| crystal | case | functional | log10 k$_f$(200 °C) in s⁻¹ | log10 k$_f$(300 °C) in s⁻¹ | log10 k$_f$(400 °C) in s⁻¹ | base-10 logarithm of the per-site reverse rate constant in s⁻¹ at 300 °C and unit coverages | log10 of the reactive sticking probability at 300 °C, assuming no blocking by the layer |
|---|---|---|---|---|---|---|---|
| CH$_3$OH* → CH$_3$* + OH* on Rh(111) precovered with 11.9 O atoms/nm² | surface cell area 1.01 nm² | harmonic transition-state theory on RPBE//rev-vdW-DF2 | -15.2 | -10.2 | -6.7 | -0.2 | -26.6 |